Calculations on TiZrVTe6 (#8) with HSE06 hybrid DFT yield an electronic density of states near the Fermi level (within about 0.2 eV) of 0.187 states/eV per atom, a degree of spin polarisation around E_F of 10.84 % and a largest local spin magnetic moment μ_spin of 1.976 Bohr magnetons.
Calculations on SrIrNi (#74) (uniaxial strain ε = -0.8% along [100]) with DFT-LDA yield an electronic density of states near the Fermi level (within about 0.2 eV) of 0.723 states/eV per atom.
With GGA-PBEsol, we obtain for KLaAs (#44) (6 GPa) an atomic volume of 27 A^3/atom.
Calculations on ordered Mg0.25Zn0.75Co (#123) with r2SCAN+rVV10 yield a magnetic moment per atom of 0.8 Bohr magnetons per atom.
Calculations on Lu3SiN (#63) with MACE-MPA-0 (machine-learned potential) yield a min. optical phonon freq. at Γ (imag. as negative) of 68.25 cm^-1.
With GGA-PBEsol, we obtain for ordered Ga0.5Al0.5N (#29) a directionally averaged hole effective mass (harmonic mean) of 0.614 m_0.
With CAM-B3LYP, we obtain for iodine pentafluoride (IF5) (#36) (4 GPa) a theoretical min. direct gap of 9.228 eV.
Calculations on La3CuN3 (#123) with GGA-PBEsol yield a bulk elastic modulus of 125 GPa.
Calculations on Ag8Ni (#139) with EAM (force field) yield an atomic volume of 17 A^3/atom.
With HSE06 hybrid DFT, we obtain for ScV2 (#191) (+2% isotropic strain within the (0001) plane) a theoretical electronic band gap of 0.0 eV.
Calculations on ordered Sn0.5Ge0.5Pb2 (#164) with HSE06 hybrid DFT yield an electronic density of states near the Fermi level (within about 0.4 eV) of 0.208 states/eV per atom.
Calculations on Mg4Pt2GaGe (P-6m2) with MACE-MPA-0 (machine-learned potential) yield a min. optical phonon freq. at Γ (imag. as negative) of 64.25 cm^-1.
With PET-OMAD-S (machine-learned potential), we obtain for PdCu4 (#71) (remark: without LO-TO splitting) a maximum zone-center phonon frequency (no LO-TO splitting) of 234 cm^-1.
Calculations on Cu2MgCl4 (Aem2) (at 1.5 GPa) with GGA-PBEsol yield a maximum first-shell Mg–neighbour separation r_max of 2.355 Å and a ΔV/V of -5.711 %.
Calculations on Pd2AlPb (#14) with PET-MAD-S 1.6 (machine-learned potential) yield an E_f of -0.5 eV/atom.
With GGA-PBEsol, we obtain for Dy2CuO4 (#139) an atomic volume of 12 A^3/atom.